Calculated properties

crystal; space group; system; method; relative energy vs. the R3m ordering with 25% heteroatomic pairs [meV/atom]
ordered GaP0.5As0.5; R3m; R3m site ordering, fraction of unlike pairs = 38%; PBE; 0.064